We ran transition-state theory on r2SCAN+rVV10 on 1,2-ethanedithiol adsorbed on amorphous SiO₂ with 4.1 OH/nm² (1.45 nm² surface unit cell) (remark: not checked against measurements; one patch of a glass that a learned potential made; the slab has a lower form) and found that its Arrhenius activation energy of molecular desorption at 250 °C is 0.78 eV, its log10 of the pre-exponential for desorption of the adsorbed molecule without reaction, in s⁻¹, at 250 °C is 16.5, its base-10 logarithm of the rate constant for desorption of the intact molecule in s⁻¹ at 150 °C is 7.2, its base-10 logarithm of the rate constant for desorption of the intact molecule in s⁻¹ at 250 °C is 9.0, its base-10 logarithm of the rate constant for desorption of the intact molecule in s⁻¹ at 350 °C is 10.2 and its base-10 logarithm of the rate constant for desorption of the intact molecule in s⁻¹ at 450 °C is 11.1.